At the transition-state theory on rev-vdW-DF2//r²SCAN+rVV10 level, the reaction [C6H5O3P]H* + HfCl4 → [C6H5O3P]HfCl3* + HCl at a full inhibitor layer of phenylphosphonic acid (bound by PhPO3H2 + OH* → PC6H5O3* + H* + H2O; 3.3 per nm²), less one molecule per cell, on non-crystalline HfO2 with 6.7 surface OH groups per square nanometer (1.19 nm² supercell, gas pressure 10 Pa) (remark: not checked against measurements; one patch of a glass that a learned potential made; with estimated vibrations) shows a lg(r_net / s⁻¹) per site, competing pathways excluded, T = 150 °C of 4.1, a lg(r_net / s⁻¹) per site, competing pathways excluded, T = 250 °C of 4.1 and a lg(r_net / s⁻¹) per site, competing pathways excluded, T = 350 °C of 3.9.